Computed values

Task: estimate the r2SCAN+rVV10//rev-vdW-DF2 result for the C–C scission step star-C4* → CCC* + C* on the Mo (321) facet (star-C4: three bare carbon atoms around a fourth) (remark: not checked against measurements).
Answer: reaction energy with each species adsorbed separately -1.37 eV

Task: estimate the optB88-vdW//rev-vdW-DF2 result for the reaction CH3CH2CH* → CH3CH2C* + H* on Ru(0001) (remark: not checked against measurements).
Answer: reaction energy with each species adsorbed separately -0.71 eV